Crystal & Space group & System & Functional & Result \\
\hline
AuGaTe$_{2}$ & P-3m1, #164 & - & HSE06 & calculated band gap 0.00 eV \\
Mg$_{4}$GeSiO$_{8}$ & P3m1, #156 & -1.6% [0001] uniaxial strain & PET-MAD-S 1.6 (machine-learned potential) & volume 10.6 Å³ per atom \\